First-principles data

cubic Y2O3, substitutional niobium on the yttrium site, on the 8a site with 6 O neighbours at a mean 2.28 Å by DD-RSH-CAM (remark: this charge state isn't settled) -> shortest Nb–O bond length, q = +2 2.00 angstrom, off-centre displacement of the Nb atom at charge +2 0.00 angstrom, shortest Nb–O bond length, q = +1 2.09 angstrom, off-centre displacement of the Nb atom at charge +1 0.00 angstrom, shortest Nb–O bond length, q = 0 2.18 angstrom, off-centre displacement of the Nb atom at charge 0 0.00 angstrom
ZrO2 (P42/nmc), Nb on Zr's site by r2SCAN -> shortest Nb–O bond length, q = -1 2.13 angstrom, off-centre displacement of the Nb atom at charge -1 0.00 angstrom
hexagonal La2O3 (P-3m1), Nb on La's site by HSE06 -> shortest Nb–O bond length, q = +2 1.88 angstrom, off-centre displacement of the Nb atom at charge +2 0.41 angstrom, shortest Nb–O bond length, q = +1 1.95 angstrom, off-centre displacement of the Nb atom at charge +1 0.44 angstrom, shortest Nb–O bond length, q = -1 1.95 angstrom, off-centre displacement of the Nb atom at charge -1 0.89 angstrom
α-Ga2O3 (R-3c), Nb on Ga's site by r2SCAN -> shortest Nb–O bond length, q = +2 1.90 angstrom, off-centre displacement of the Nb atom at charge +2 0.00 angstrom
ZnInGaO4 (#160), substitutional niobium on the indium site by r2SCAN -> shortest Nb–O bond length, q = +2 1.98 angstrom, off-centre displacement of the Nb atom at charge +2 0.10 angstrom, shortest Nb–O bond length, q = +1 2.05 angstrom, off-centre displacement of the Nb atom at charge +1 0.05 angstrom